4H-carborundum in P6_3mc, N_i-As_Si pair, 4H, q = 0, C1 defect symmetry by PBEsol at r²SCAN's lattice → d(N–C) at the defect 1.408 Å
a-Al2O3 functionalized with OH at 7.2 groups/nm², N atom (in C12H31MoN4; bonded to 2 C and Mo; accepting an H bond from O) of reacted Mo(NtBu)2(NMe2)2 (turned into C12H31MoN4 (with H from the slab, on O)), adsorbate coverage of 0.45 per nm² by r²SCAN+rVV10 (remark: one small patch, and a learned potential made the glass; the surface is metastable, as it has a lower form; other products may be lower) → N-C bond distance 1.46 Å, N-Mo bond distance 2.03 Å, H···A distance as acceptor A in O–H···A 1.97 Å, perpendicular height above the outermost heavy atom of the adsorbate-free substrate 0.9 Å